DFT results

When a vacancy of Ga next to interstitial H in zinc-blende GaAs (space group F-43m) (charge 0, spin 1, about Cs symmetry, nucleus: As with 4 Ga at 2.45 to 2.47 Å, 4.04 Å from the atom with the most spin, mean of 2 alike) is calculated with HSE06 (remark: the ground state is unsure), the quadrupole coupling eQVzz/h of ⁷⁵As is 11.0 MHz, the field-gradient asymmetry η is 0.76, the net spin on the atom (in its Voronoi cell) is 0.041 electrons, the net s spin on the atom (in its PAW sphere) is 0.001 electrons and the net p spin on the atom (in its PAW sphere) is 0.024 electrons. We ran PBEsol on HSE06 geometries on As on Si's site next to a vacancy of Si in 4H-SiC (space group P63mc) (4H polytype, charge -1, spin 1, on the quasi-cubic site of Si and the quasi-cubic site of Si, about C1 symmetry, nucleus: As with 4 C at 1.82 to 1.95 Å, part of the defect, 4.88 Å from the atom with the most spin) and found that its quadrupole coupling eQVzz/h of ⁷⁵As is -74.4 MHz and its net spin on the atom (in its Voronoi cell) is 0.003 electrons. When an arsenic-for-nitrogen substitution (As_{N}) in β-Si3N4 (space group P6_3/m) (charge +1, spin 1/2, on the N site with 3 Si at a mean 1.73 Å, about C3h symmetry, nucleus: As with 3 Si at 2.18 Å, part of the defect and with the most spin) is calculated with r²SCAN on HSE06 geometries (remark: this charge is never the stable one), the quadrupole coupling eQVzz/h of ⁷⁵As is 173 MHz and the net spin on the atom (in its Voronoi cell) is 0.599 electrons. When an arsenic-for-nitrogen substitution (As_{N}) in AlN (charge +2, spin 1, about Cs symmetry, nucleus: As with 4 Al at 2.31 to 2.49 Å, part of the defect and with the most spin) is calculated with r²SCAN on HSE06 geometries, the quadrupole coupling eQVzz/h of ⁷⁵As is -277 MHz and the net spin on the atom (in its Voronoi cell) is 0.913 electrons. When an arsenic-for-oxygen substitution (As_{O}) in monoclinic HfO2 (charge 0, spin 1/2, on the O site with 3 Hf at a mean 2.08 Å, about C1 symmetry, nucleus: As with 4 Hf at 2.46 to 2.79 Å and 3 O at 2.59 to 2.79 Å, part of the defect and with the most spin) is calculated with PBEsol on HSE06 geometries (remark: this charge is never the stable one), the quadrupole coupling eQVzz/h of ⁷⁵As is 249 MHz and the net spin on the atom (in its Voronoi cell) is 0.514 electrons. When a substitutional arsenic impurity (As_{C}) in diamond (C) (charge 0, spin 1/2, about C3v symmetry, nucleus: As with 4 C at 1.77 to 1.79 Å, part of the defect and with the most spin) is calculated with DD-PBE0 on HSE06 geometries (remark: the cell is far too small for this state), the quadrupole coupling eQVzz/h of ⁷⁵As is -24.6 MHz and the net spin on the atom (in its Voronoi cell) is 0.077 electrons. We ran PBEsol on HSE06 geometries on an arsenic-for-oxygen substitution (As_{O}) in ZnO (charge 0, spin 1/2, about Cs symmetry, nucleus: As with 4 Zn at 2.33 to 2.35 Å, part of the defect and with the most spin) and found that its quadrupole coupling eQVzz/h of ⁷⁵As is 209 MHz and its net spin on the atom (in its Voronoi cell) is 0.440 electrons. When the fluorine-arsenic pair (F_{i}–As_{Si}) in Si (charge +1, spin 1/2, about Cs symmetry, nucleus: As with 4 Si at 2.39 to 2.42 Å, part of the defect, 2.4 Å from the atom with the most spin) is calculated with DD-PBE0 on HSE06 geometries (remark: this charge is never the stable one; probably depends on the cell's size), the quadrupole coupling eQVzz/h of ⁷⁵As is -31.6 MHz and the net spin on the atom (in its Voronoi cell) is 0.045 electrons. When the arsenic-arsenic pair (As_{Si}–As_{Si}) in low quartz (SiO2) (charge +1, spin 1/2, about C1 symmetry, nucleus: As with 4 O at 1.68 Å, part of the defect, 3.15 Å from the atom with the most spin) is calculated with r²SCAN on HSE06 geometries (remark: this charge is never the stable one), the quadrupole coupling eQVzz/h of ⁷⁵As is -30.4 MHz and the net spin on the atom (in its Voronoi cell) is 0.003 electrons. When an arsenic-for-aluminum substitution (As_{Al}) in alpha-Al2O3 (charge -1, spin 1/2, about C3 symmetry, nucleus: As with 3 O at 1.98 Å, part of the defect and with the most spin) is calculated with r²SCAN on HSE06 geometries, the quadrupole coupling eQVzz/h of ⁷⁵As is -376 MHz and the net spin on the atom (in its Voronoi cell) is 0.640 electrons.